Within r²SCAN+rVV10, the reaction AsH2C(CH3)3(g) → AsHC(CH3)3* + H* (dissociative adsorption) at two top atoms that surface each other across a trough (bare Si and bare Si) on H-terminated Si(110) except at the reaction site (1.25 nm² simulation cell) is found to have a change in zero-point energy from the separated reactants to the product of 0.02 eV. Within DFT (r2SCAN), a Zn atom (bonded to 4 O; 3.50 Å from the defect) at interstitial H (charge -1; as H on metal; nearest metals Zn at 1.6 Å, Zn at 1.7 Å, Zn at 2.7 Å, Zn at 3.0 Å and Zn at 3.0 Å) in amorphous In-Ga-Zn oxide (In:Ga:Zn = 1:3:6) (remark: not checked against measurements; a learned potential made the glass; usually not the lowest form at this charge; without the cell's charged background, about 0.2 eV higher per unit of positive charge; with the core hole its sign may differ) is found to have an initial-state Zn 1s binding energy relative to the average for zinc in the defect-free film of 0.28 eV and an initial-state Zn 1s core-level binding energy shift relative to the same atom in the defect-free structure of 0.17 eV.